r²SCAN+D3(BJ) run on B₂NP (Amm2), external pressure of 3 GPa finished: calculated Eg (direct) = 1.239 eV